Task: estimate the DFT (r2SCAN) result for Li2P2S6 (C2/m).
Answer: enthalpy of formation -0.68 eV atom⁻¹

In experiments on Cr2N (P-31m), the formation enthalpy is -30.5 kcal/mol (298 K).
Task: estimate the DFT (r2SCAN) result for dichromium nitride (P-31m).
Answer: enthalpy of formation -0.44 eV atom⁻¹

Q: What does DFT (r2SCAN) give for SrPdAs (P6_3/mmc)?
A: The enthalpy of formation is -1.08 eV atom⁻¹.

In experiments on Ag2FeSnSe4 (phase not stated), the formation enthalpy is -252.4 kJ/mol (298 K, second of two phase regions, EMF of galvanic cells).
Q: What does r²SCAN+rVV10 give for Ag2FeSnSe4 (Pmn21)?
A: The enthalpy of formation is -0.28 eV atom⁻¹.

Task: estimate the DFT (r2SCAN) result for Ag3(SO4)F (P-43m).
Answer: enthalpy of formation -1.02 eV atom⁻¹

Task: estimate the r²SCAN+rVV10 result for Au3TaTe4 (P-43m).
Answer: enthalpy of formation -0.19 eV atom⁻¹

Q: What does r²SCAN+U give for K2NaVF6 (R-3m)?
A: The enthalpy of formation is -3.19 eV atom⁻¹.

Task: estimate the DFT (r2SCAN) result for lithium thiophosphate (Pmn2_1).
Answer: enthalpy of formation -1.08 eV atom⁻¹

Task: estimate the r²SCAN+rVV10 result for Y4GeTe4 (C2/m).
Answer: enthalpy of formation -1.58 eV atom⁻¹

Q: What does DFT (r2SCAN) give for CdGaPS (R3m)?
A: The enthalpy of formation is -0.63 eV atom⁻¹.

Task: estimate the DFT (r2SCAN) result for bismuth scandate (Pnma).
Answer: enthalpy of formation -2.53 eV atom⁻¹

Q: What does DFT (r2SCAN) give for Ba2(C3O3N3)(OCN) (P-1)?
A: The enthalpy of formation is -1.34 eV atom⁻¹.

Q: What does r²SCAN+rVV10 give for NaBaP (P-62m)?
A: The enthalpy of formation is -0.99 eV atom⁻¹.

Q: What does r²SCAN+rVV10 give for pseudocubic cadmium indium selenide?
A: The enthalpy of formation is -0.71 eV atom⁻¹.

Task: estimate the DFT (r2SCAN) result for Ce2US3 (P-3m1).
Answer: enthalpy of formation -2.14 eV atom⁻¹

Task: estimate the DFT (r2SCAN) result for strontium trisulfide (P-42_1m).
Answer: enthalpy of formation -1.19 eV atom⁻¹